First-principles data

Within r²SCAN, a (001) slab of intermetallic Ni₃Al (No. 59) (12.8 Å thick film) is found to have a surface energy of 2.10 J m-2.
Within r²SCAN, a (001) slab of Hf₂NbC₃ (hafnium niobium carbide) (No. 139) (20.4 Å thick film) is found to have a surface energy of 1.84 J m-2.
A (101) slab of SrNi₂Si₂ (strontium nickel silicide) (No. 139) (7.5 Å thick film) was studied in r²SCAN, where its surface energy equals 1.10 J m-2.
Within GGA-PBEsol, a (100) slab of BeCdSe₂ (beryllium cadmium selenide) (No. 33) (10.1 Å thick film) is found to have a surface energy of 0.39 J m-2.
Within GGA-PBEsol, a (100) slab of YMnNiGe₂ (yttrium manganese nickel germanide) (No. 119) (4.0 Å thick film) is found to have a surface energy of 1.60 J m-2.
A (11-20) slab of intermetallic Co₂Pd₃Ni₂ (No. 160) (5.2 Å thick film) was studied in EAM (force field), where its surface energy equals 1.84 J m-2.
A (001) slab of AgAsS (No. 62) (8.9 Å thick film) was studied in PET-OMat-S (machine-learned potential), where its surface energy equals 0.70 J m-2.
Within HSE, a (100) slab of ScTiP (scandium titanium phosphide) (No. 129) (13.0 Å thick film) (remark: doubtful: it includes the strain energy of another functional's geometry) is found to have a surface energy of 1.88 J m-2.